Simulation summary

HSE06 at r2SCAN's lattice gives the complex formed by a Mg atom occupying a Si lattice site and a Mg atom occupying a Si lattice site in 4H-SiC (polytype: 4H, charge: -1, symmetry: C1 (almost Cs)) (remark: the ground state's spin is unsure) an average distance between the defect Mg atom and 4 neighboring C atoms of 2.091 angstrom.
PBE0-D3(BJ)//ωB97X-D3(BJ) gives electron-impact cracking of CoCl2(OH2) gas to CoCl(OH2)⁺ + Cl + 2e⁻ (remark: not checked against measurements) a 0 K thermochemical limit for the reaction of 11.25 eV.
PBEsol on HSE06 geometries predicts that the complex formed by an Al vacancy and a F atom occupying an O lattice site in sapphire (Al2O3) (charge 0, spin 1, about C1 symmetry, nucleus: O with 3 Al at 1.87 to 1.94 Å, with the most spin, mean of 2 alike) has a Fermi contact hyperfine coupling a_iso of ¹⁷O of -12.9 MHz, an anisotropic ¹⁷O hyperfine coupling constant b (A∥ = a + 2b) of -45.2 MHz, a ¹⁷O nuclear quadrupole coupling e²Qq/h of -8.69 MHz and an atomic spin population (Voronoi partitioning) of 0.589 electrons.
DFT-r2SCAN gives B on Ga's site next to a vacancy of N in wurtzite GaN in P63mc (charge +1, atom: Ga with 3 N at 1.95 to 1.96 Å, 1.8 Å from the defect) (remark: the vacancy's electrons may be shared out unevenly) a ground-state q_Bader(Ga) of 1.21 e and a change in Ga Bader charge relative to the perfect crystal of -0.40 e.
rev-vdW-DF2 predicts that the ZnCl/Ir(111) adsorption system has a net atoms-in-molecules (AIM) charge of the adsorbate of 0.19 e, a work function change upon adsorption at one adsorbate per 1.03 nm² of 0.67 eV and a wavenumber of the stiffest harmonic adsorbate mode of 412 cm^-1.
HSE06 on r2SCAN+rVV10 geometries predicts that polar Pca2₁ Hf0.5Zr0.5O2 containing Y on 6.25% of cation sites together with compensating O-site vacancies on 1.56% of O sites ((001)-oriented film at -3% epitaxial strain, biaxial, one Hf15Zr15Y2O63 special quasirandom structure, uniform switching in which polar layers become spacers and vice versa) has a theoretical band gap E_g (at the transition state) of 5.14 eV.
rev-vdW-DF2 gives the reaction CHOH* → CH* + OH* on Al-terminated RuAl(100) (remark: not checked against measurements) a reaction energy relative to isolated adsorbed species, without coadsorbate interactions of -1.39 eV.
CCSD(T)//PBE0-D3(BJ) gives the gas-phase reaction WOCl4 → WCl4 + O (remark: not checked against measurements) a ΔH_r(T = 298 K) of 593.8 kJ mol⁻¹.